crystal & symmetry & system & method & remark & result \\
\hline
Ti3CN2 & P4/nmm & - & HSE06 & - & DOS near EF (about ±0.4 eV) 0.261 states/eV per atom \\
Mo2Nb3W2 & No. 166 & - & r2SCAN & - & formation energy -0.09 eV atom⁻¹ \\
AgIrMo5Ti & No. 25 & Au replacing Ag (AuAg), 1 in 4 & r²SCAN+rVV10+SOC & - & DOS near EF (about ±0.4 eV) 0.924 states/eV per atom \\
InPd4Pt4 & No. 139 & - & PBEsol & - & formation energy -0.22 eV atom⁻¹ \\
titanite-type CaGe2O5 & No. 15 & Ba replacing Ca (BaCa), 1 in 4 & PBEsol & - & lattice constant a 6.644 Å; length of lattice vector b 8.913 Å; lattice parameter c 6.933 Å; average of the 7 shortest interatomic distances from the doping site 2.619 Å; volumetric strain based on volume per atom 3.231 % \\
Li3PS3O & Cm & - & PBEsol & - & volume 16.7 Å³ per atom \\
ThPtAl & P31m & neutral Pt vacancy (9-fold site), 54-atom cell, from the pure elements & r2SCAN & - & formation energy 3.51 eV \\
IrTaZn2 & No. 216 & (110) facet, 10.9 Å film & HISS & - & electron work function 4.66 eV \\
ordered SrHf0.75Ti0.25O3 & No. 2 & F replacing O (FO) (site 5 of 6), 1 in 24 & HSE06 & - & computed width of the largest electronic gap close to EF 4.353 eV; computed highest occupied to lowest unoccupied eigenvalue gap 0.000 eV \\
Pb3Se2Te & P-3m1 & (11-20) surface, 8.8 Å film & LDA & doubtful: it includes the strain energy of another functional's geometry & E_surf 0.44 J/m^2 \\
ScNbB3 & Cmcm & (001) surface, 10.9 Å film & HSE06 & doubtful: it includes the strain energy of another functional's geometry & E_surf 3.50 J/m^2 \\
Ba4BiOTe & No. 11 & neutral vacant Ba site (VBa) (14-fold site), 28-atom cell, from the pure elements & PET-OMat-S (machine-learned potential) & - & formation energy -0.03 eV \\
Al3Co2Pd & No. 123 & neutral vacant Pd site (VPd), 24-atom cell, from the pure elements & MACE-MPA-0 (machine-learned potential) & doubtful: it relaxed to a cell whose proportions differ from the given one's by over 8% & formation energy 1.74 eV \\
CoRh2 & No. 164 & (10-10) facet, 6.8 Å film & HSE06 & - & computed energy gap 0.00 eV \\
Sc6PtSe2 & P-62m & (10-10) surface, 19.4 Å film & HSE06 & doubtful: it includes the strain energy of another functional's geometry & E_surf 0.65 J/m^2 \\
ordered Cd0.75Zn0.25S0.75Se0.25 & No. 8 & (010) facet, 8.1 Å film & optB88-vdW & - & computed minimum direct energy gap 1.840 eV \\
SScZr & No. 129 & (100) facet, 7.2 Å film & AM05 & doubtful: it includes the strain energy of another functional's geometry & E_surf 1.54 J/m^2 \\
ScSbSe2Te & - & sheet & PBEsol & doubtful & CBM depth below vacuum 3.92 eV \\
TaMnTe2 & - & neutral Te vacancy (4-fold site) in a sheet, 32-atom cell & r2SCAN & - & DOS near EF (about ±0.4 eV) 0.576 states/eV per atom; electron spin polarization in an energy window around EF -9.25 %; net μ_spin per cell 13.72 μB; largest on-site spin moment 3.019 μB \\
GeO2 (germania) & No. 12 & (001) facet, 15.1 Å film & r2SCAN & - & CBM depth below vacuum 5.43 eV \\
Ti3B4 & Immm & (010) surface, 4.8 Å film & r2SCAN & - & electron work function 4.43 eV \\
Pd8SbSe2 & C2/m & (100) surface, 20.9 Å film & HISS & doubtful: the k-mesh, or the interpolation on it, may be too coarse & electron work function 4.99 eV \\
Cs4ZnCdSb2H2 & Pm & - & PBEsol & - & VRH shear modulus G 6.92 GPa; Young's modulus E in the Hill approximation 17.90 GPa; max. Γ phonon freq. (computed cell) 1286 1/cm; energy of mixing ΔE_mix (reference states: Cs2CdSbH and Cs2ZnSbH, both in space group P21/m) 4.203 meV/atom; Poisson's ratio (Voigt–Reuss–Hill average) 0.293; aggregate compressional wave velocity VP 2.304 km/s \\
InNi2Sn3 & No. 224 & - & LDA & - & volume 19.0 Å³ per atom \\
Zr2Si (dizirconium silicide) & No. 140 & Cd replacing Si (CdSi), 25% Cd & PBEsol & - & DOS near EF (about ±0.4 eV) 0.772 states/eV per atom \\
AgAlSe4Si & No. 82 & Mn replacing Ag (MnAg), 1 in 5 & HSE06 & - & computed width of the largest electronic gap close to EF 2.407 eV; computed highest occupied to lowest unoccupied eigenvalue gap 0.268 eV; net μ_spin per cell 4 μB; largest on-site spin moment 4.110 μB \\
HfO4V & No. 13 & (010) facet, 5.1 Å film & r2SCAN & - & computed energy gap 0.58 eV \\
Rh4Ru & No. 87 & (001) facet, 7.5 Å film & PBEsol & - & electron work function 5.20 eV \\
TiTe2 (titanium ditelluride) & No. 186 & freestanding sheet, 3 layers & HSE06+D3(BJ) & - & DOS near EF (about ±0.2 eV) 0.310 states/eV per atom \\
BaCuGeSr & No. 160 & - & PBEsol & - & elastic modulus C13 6.97 GPa; elastic modulus C33 30.69 GPa; elastic modulus C44 1.84 GPa; Poisson's ratio (Voigt–Reuss–Hill average) 0.312 \\
As2YbZn2 & No. 164 & neutral vacant Yb site (VYb), 30-atom cell & vdW-DF-cx & doubtful & DOS near EF (about ±0.4 eV) 0.243 states/eV per atom \\
Nb2Pt2S4TeSe3 & P1 & - & LDA & - & DOS near EF (about ±0.4 eV) 0.488 states/eV per atom \\